PBEsol predicts that intermetallic Ba2Ir2Zn (#71) has an average DOS within approximately ±0.2 eV of the Fermi level of 0.772 states/eV per atom, a polycrystalline shear modulus in the Voigt-Reuss-Hill approximation of 23.21 GPa, an E_Hill of 62.94 GPa, a Drude ħω_p (rms average over x, y and z) of 3.558 eV, a ρ0λ averaged over transport directions of 18.85 10⁻¹⁶ Ω m² and a Poisson's ratio (Hill) of 0.356.

PBEsol gives P4O2S2TeSe (#8) (remark: doubtful: it includes the strain energy of another functional's geometry) a heat of formation of -0.40 eV atom⁻¹.